Simulation summary

α-cristobalite SiO2(101) slab with single (Q3) silanols at a coverage of 4.9 nm⁻², C atom (bonded to 3 H and Al) of intact adsorbed AlMe, coverage 0.61 per nm²; r²SCAN ΔSCF on r²SCAN+rVV10 geometries (remark: its lab check passed, but had no case like this); core-level C 1s binding energy (from the vacuum level of the adsorbate-free surface, calibrated to one measured line) 288.36 eV